With DFT-r2SCAN, we obtain for Rb2CuRhCl6 (Fm-3m) a theoretical Eg (direct) of 0.78 eV.